Simulation summary

At the DFT-PBEsol level, tetragonal Ca-Pd-Ga compound CaPd2Ga2 [I4/mmm] shows a magnetic moment of 0.00 μ_B/atom. According to DFT-r2SCAN, Li2PbBi [Fm-3m] has a magnetic moment of 0.00 μ_B/atom.